First-principles data

Ti3Mo2C2N3 in R3m, at 16 GPa; AM05 (remark: doubtful: the average over energy may be far from the value at the Fermi level itself, and can even change the other way); near-Fermi-level density of states (DOS, window half-width ≈ 0.2 eV): 0.411 states/eV per atom